Calculated properties

DFT-r2SCAN predicts that Rh2Pt9Au (space group P4/mmm, tetragonal) has a nearest-neighbour Rh–Pt distance of 2.75 Å, a NN Pt–Pt separation of 2.76 Å and a nearest-neighbour Pt–Au distance of 2.78 Å.

DFT-r2SCAN predicts that K2BaPb4 (space group C2/c, monoclinic) has a NN Pb–Pb separation of 3.09 Å, a nearest-neighbour K–Pb distance of 3.53 Å and a nearest-neighbour Ba–Pb distance of 3.80 Å.

DFT-r2SCAN predicts that NiRhPd2 (space group P4/mmm) has a nearest-neighbour Ni–Pd distance of 2.61 Å and a NN Rh–Rh separation of 2.70 Å.

DFT-r2SCAN predicts that W3Fe3C (space group Fd-3m, cubic) has a nearest-neighbour W–C distance of 2.12 Å and a NN Fe–Fe separation of 2.41 Å.

DFT-r2SCAN gives K3NaSi4 (space group P21/c) a NN Si–Si separation of 2.38 Å, a nearest-neighbour Na–Si distance of 3.00 Å and a nearest-neighbour K–Si distance of 3.33 Å.

DFT-r2SCAN gives TlPdInF6 (space group C2, monoclinic) a nearest-neighbour Pd–F distance of 1.98 Å, a nearest-neighbour In–F distance of 2.01 Å and a nearest-neighbour Tl–F distance of 2.61 Å.

DFT-r2SCAN gives Zr2Mo3Co (space group P63/mmc) a NN Mo–Mo separation of 2.58 Å, a nearest-neighbour Mo–Co distance of 2.67 Å and a nearest-neighbour Zr–Co distance of 3.05 Å.

DFT-r2SCAN predicts that Pb2P2O7 (space group P-1, triclinic) has a nearest-neighbour P–O distance of 1.51 Å and a nearest-neighbour Pb–O distance of 2.42 Å.